Within ωB97M-V//r2SCAN+rVV10, the reaction O-H* + HfCl4 → O-HfCl3* + HCl at a full inhibitor layer of butanoic acid (bound by nPrCOOH + OH* → C4H7O2* + H2O; 3.4 per nm²), less one molecule per cell, on a-SiO2 with an OH site density of 4.1 sites/nm² (in-plane cell area 1.45 nm²) (remark: not checked against measurements; an unconfirmed saddle; one patch of a glass that a learned potential made; the slab has a lower form) is found to have an ETS relative to the separated reactants of -1.11 eV, an activation energy Ea referenced to the adsorbed state of 0.87 eV and a transition-state energy difference between the inhibited and uninhibited surfaces (inhibited − uninhibited, each at its best site) of -0.39 eV.
The reaction HfCp(NMe2)3 → Hf(C5H5)(NMe2)2* + NMe2* (HfCp(NMe2)3 = (cyclopentadienyl)tris(dimethylamido)hafnium) at a full inhibitor layer of trimethoxy(propyl)silane (bound by Si(nPr)(OMe)3 → SiC5H13O2* + CH2O* + ½ H2; 2.0 per nm²) on clean (110) facet of W (in-plane cell area 1.48 nm²) was studied in optB88-vdW//r2SCAN+rVV10 (remark: not checked against measurements; from a constrained structure, not a true saddle; the inhibitors move aside, over an unknown barrier), where its ETS relative to the separated reactants equals 3.07 eV, its activation energy Ea referenced to the adsorbed state equals 4.24 eV and its transition-state energy difference between the inhibited and uninhibited surfaces (inhibited − uninhibited, each at its best site) equals 5.31 eV.
Within r2SCAN+rVV10, the reaction [C7H5O2]* + HfCl4 → Cl* + [C7H5O2]HfCl3 at a full inhibitor layer of benzoic acid (bound by PhCOOH + NH2* → C7H5O2* + NH3; 4.3 per nm²) on amorphous Si3N4 film surface with NH2 and NH site densities of 4.3 and 4.3 nm⁻², respectively (in-plane cell area 1.16 nm²) (remark: not checked against measurements; a higher saddle may lie on the way; its edge-sharing tetrahedra may be unusually reactive; one patch of a glass that a learned potential made; the slab has a lower form) is found to have an ETS relative to the separated reactants of 2.37 eV and an activation energy Ea referenced to the adsorbed state of 2.78 eV.
Within rev-vdW-DF2//r2SCAN+rVV10, the reaction HfCl4 → HfCl3* + Cl* at a full inhibitor layer of butylamine (bound by BuNH2 → C4H10N* + ½ H2; 2.5 per nm²) on clean (0001) facet of Ru (in-plane cell area 1.57 nm²) (remark: not checked against measurements; the inhibitors move aside, over an unknown barrier) is found to have an ETS relative to the separated reactants of -1.49 eV, a transition-state energy difference between the inhibited and uninhibited surfaces (inhibited − uninhibited, each at its best site) of 0.84 eV and a ΔE, separated reactants → adsorbed products of -1.81 eV.
Within ωB97M-V//r2SCAN+rVV10, the reaction O-[C3H9Si]* + Mo(NtBu)2(NMe2)2 → O-Mo(NtBu)2(NMe2)* + [C3H9Si]NMe2 (Mo(NtBu)2(NMe2)2 = bis(tert-butylimido)bis(dimethylamido)molybdenum) at a full inhibitor layer of (dimethylamino)trimethylsilane (bound by SiMe3(NMe2) + H* → SiC3H9* + C2H7N; 2.7 per nm²), less one molecule per cell, on a-Al2O3 with an OH site density of 7.2 sites/nm² (in-plane cell area 1.11 nm²) (remark: not checked against measurements; one patch of a glass that a learned potential made; the slab has a lower form) is found to have an ETS relative to the separated reactants of 0.25 eV, a ΔE, separated reactants → adsorbed products of -0.16 eV and a reaction energy between isolated reactants and isolated products of -0.08 eV.